Relaxed structures from a DFT study of the aqueous oxidation of the Si-H bond of SiH3-H by H2O2 with F⁻; 3 further explicit waters, its parts already together, multistep oxidation

They can include metastable forms and fragments. Learned potentials proposed many of the starting structures.

The reactants' complex (1 F, 12 H, 5 O and 1 Si atoms, charge -1, singlet), relaxed in B3LYP-D4 in a continuum of water:
19
pbc="F F F"
Si -0.949 1.872 1.433
H -2.157 1.028 1.252
O -0.612 -0.856 -2.413
O -0.801 0.452 -1.826
F 0.022 -2.245 -0.389
O 2.142 -0.943 0.29
O -1.805 -2.154 1.468
O 1.772 1.154 -1.404
H 0.252 1.009 1.529
H -0.812 2.803 0.287
H -1.09 2.656 2.685
H -0.387 -1.431 -1.611
H 1.32 -1.473 0.07
H 2.332 1.01 -2.182
H 1.991 -0.608 1.187
H -2.229 -1.288 1.379
H -1.111 -2.17 0.753
H 0.136 0.779 -1.723
H 1.989 0.406 -0.786

The products' complex (1 F, 12 H, 5 O and 1 Si atoms, charge -1, singlet), relaxed in B3LYP-D4 in a continuum of water:
19
pbc="F F F"
Si 0.791 0.972 2.328
H -2.462 -0.494 1.064
O -0.125 -2.502 -0.025
O -2.248 -0.665 0.134
F -1.028 1.459 -0.756
O 0.991 1.218 0.711
O 1.84 -0.761 -1.092
O 0.015 0.375 -2.888
H 2.135 0.713 2.898
H 0.199 2.165 2.99
H -0.091 -0.192 2.601
H -0.881 -1.877 0.053
H 1.7 -0.082 -0.396
H 0.601 -1.951 -0.395
H 0.165 1.354 0.13
H 1.277 -0.433 -1.831
H -1.82 0.176 -0.19
H -0.443 0.804 -2.112
H -0.618 -0.277 -3.225

An intermediate (1 F, 12 H, 5 O and 1 Si atoms, charge -1, singlet), relaxed in B3LYP-D4 in a continuum of water:
19
pbc="F F F"
Si -1.025 -1.932 -1.495
H -1.411 -2.268 -0.09
O 0.436 0.585 -1.367
O -0.209 -0.366 -0.471
F -0.203 2.736 1.887
O 1.724 -0.986 1.283
O -1.702 1.12 0.965
O 2.044 1.719 0.603
H 0.362 -2.201 -1.973
H -1.805 -0.907 -2.249
H -1.68 -3.169 -2.151
H 1.047 1.059 -0.749
H -1.141 0.497 0.362
H 2.362 -1.577 0.856
H 0.993 -0.865 0.614
H -0.879 2.047 1.48
H -2.357 1.541 0.388
H 2.107 0.815 0.984
H 1.337 2.152 1.122

An intermediate (1 F, 12 H, 5 O and 1 Si atoms, charge -1, singlet), relaxed in B3LYP-D4 in a continuum of water:
19
pbc="F F F"
Si -1.658 0.804 1.632
H -3.138 0.976 1.215
O 2.221 0.35 -0.351
O 2.22 1.294 0.74
F 0.232 0.59 2.161
O 0.157 1.15 -1.864
O 1.019 -2.121 0.045
O -0.908 -1.377 -1.781
H -1.126 1.803 0.658
H -1.856 1.221 3.05
H -1.582 -0.647 1.307
H 1.64 -2.795 -0.272
H 1.435 0.999 1.302
H -0.373 1.669 -1.237
H 1.505 0.702 -0.957
H 1.521 -1.273 0.005
H -0.776 -1.862 -2.609
H -0.24 -1.751 -1.153
H -0.294 0.268 -1.893
